Computed values

Fe₆CoSi in R3̄m; DFT (r2SCAN); energy of formation: -0.16 eV per atom
Zr2TaGe2 in P4/mbm; DFT (r2SCAN); energy of formation: -0.79 eV per atom
monoclinic GeAs in C2/m; r2SCAN+rVV10; energy of formation: -0.06 eV per atom
FeCoAl₂ in P4/mmm; DFT (r2SCAN); energy of formation: -0.35 eV per atom